First-principles data

W<sub>2</sub>VSi<sub>6</sub> (Fmmm, no. 69) by PET-OMAD-S (machine-learned potential) → lowest optical phonon frequency at Γ (imaginary shown as negative) 139.4 1/cm
Ti<sub>2</sub>HfC<sub>3</sub> (Immm, no. 71) by PET-OMat-S (machine-learned potential) → B<sub>0</sub> 245 GPa